Simulation summary

formula	case	functional	O-Hf bond length (min) [Å]	O-Hf bond length (max) [Å]	bond length between surface O and adsorbate In [Å]
bare m-HfO2(-111) surface	surface O atom (bonded to 2 Hf, and to In of the adsorbate; level with the adsorbate-free surface's top heavy atom) beside intact adsorbed InMe3, 0.76 nm⁻² coverage	r2SCAN+rVV10	2.01	2.07	2.16